[PBEsol] NaInGeS4 (No. 82): formation energy per atom = -0.65 eV per atom
[r2SCAN+rVV10] SrSnS2 (Amm2): formation energy per atom = -1.54 eV per atom
[RPA@r2SCAN] Mg3CoAu2 (No. 123): formation energy per atom = -0.28 eV per atom
[HSE06] ordered Sc4.5Al1.5N (No. 164) (remark: doubtful: it includes the strain energy of another functional's geometry): formation energy per atom = -0.90 eV per atom
[r2SCAN+rVV10] Fe6IrGa (No. 166) (remark: doubtful: it includes the strain energy of another functional's geometry): formation energy per atom = -0.13 eV per atom
[HSE06] ordered Hf0.25Ti1.75N2O (No. 44): formation energy per atom = -2.12 eV per atom
[HSE06] Mo3Ru4Ti (No. 139): formation energy per atom = -0.08 eV per atom
[LDA] Ca2ZnO3 (No. 71): formation energy per atom = -2.64 eV per atom
[SevenNet-l3i5+D3(BJ) (machine-learned potential)] C8H21NO4Te (No. 2): formation energy per atom = -0.35 eV per atom
[rev-vdW-DF2] ordered Zr0.5Hf0.5Se2 (No. 10): formation energy per atom = -1.36 eV per atom
[MACE-MPA-0+D3(BJ) (machine-learned potential)] Ba4TiSn2RuO12 (R-3m): formation energy per atom = -2.52 eV per atom
[HSE06] CoPt3Ni2Ti3 (No. 44) (remark: doubtful: it includes the strain energy of another functional's geometry): formation energy per atom = -0.06 eV per atom